{"compound": "Ti3N", "space_group": "P6322", "system": "spin-orbit: if heavy", "method": "r2SCAN meta-GGA", "logarithmic mean energy of the phonons that couple [meV]": 22.7, "product of λ and the phonons' mean square energy in r2SCAN, with any correction for spin-orbit coupling [meV²]": 228}
{"compound": "B12Mg3NSc2Ti2", "space_group": "R3m, rhombohedral", "method": "r2SCAN meta-GGA", "logarithmic mean energy of the phonons that couple [meV]": 59.1, "London penetration depth without defects in r2SCAN [nm]": 58, "coherence length without defects in r2SCAN [nm]": 393, "spread of the superconducting gap over the Fermi surface in r2SCAN [%]": 393, "product of λ and the phonons' mean square energy in r2SCAN [meV²]": 1769}
{"compound": "P5Sc4Zr", "space_group": "P63/mmc, hexagonal", "method": "DFT (PBEsol)", "logarithmic mean energy of the phonons that couple [meV]": 22.6, "London penetration depth without defects [nm]": 103, "coherence length without defects [nm]": 259, "spread of the superconducting gap over the Fermi surface [%]": 113, "product of λ and the phonons' mean square energy [meV²]": 344}
{"compound": "RuB2", "space_group": "R-3m", "system": "spin-orbit: if heavy", "method": "r2SCAN meta-GGA", "logarithmic mean energy of the phonons that couple [meV]": 25.9, "London penetration depth without defects in r2SCAN, with any correction for spin-orbit coupling [nm]": 55, "coherence length without defects in r2SCAN, with any correction for spin-orbit coupling [nm]": 15, "spread of the superconducting gap over the Fermi surface in r2SCAN, with any correction for spin-orbit coupling [%]": 98, "product of λ and the phonons' mean square energy in r2SCAN, with any correction for spin-orbit coupling [meV²]": 1695}